1. Ba2RuFeSe6 in Fm-3m: HSE06 magnetic moment per atom 0.8 μ_B/atom
2. GdBi₂O₄Cl in P4/mmm: TASK magnetic moment per atom 0.9 μ_B/atom
3. Sc₂MnTiO₆ in R3: PBEsol magnetic moment per atom 0.5 μ_B/atom
4. K2VFCl4 in P4/mmm: HSE06 magnetic moment per atom 0.2 μ_B/atom